{"compound": "supported Mg4 cluster on low-cristobalite SiO2(101) covered with OSiMe3 at 2.4 groups/nm² and OH at 2.4 groups/nm²", "system": "without surface reaction", "method": "HSE06+D3(BJ)//r2SCAN+rVV10", "remark": "the same calculation in r2SCAN+rVV10 missed its lab check; the flat form isn't level", "energy of the heaped or upright form relative to the flat-lying form [eV]": -0.45}